With PBE, we obtain for NiAs-type manganese telluride a max. atomic spin moment m_s of 3.987 μB and a mean carrier speed at the Fermi energy of 2.889 10⁵ m/s. In experiments on MnTe (P63/mmc), the ordered moment is 5 μB (NiAs type, for Mn).